## Y4Hf3O12 (P-1), interstitial Hf
r²SCAN with HSE06 band edges results
remark: further charges may be stable
emission width at 300 K (hole capture at charge +2): 0.58 eV

## scheelite-type LuVO4 (I41/a), Cl on O's site
r²SCAN with HSE06 band edges results
emission width at 300 K (hole capture at charge 0): 0.61 eV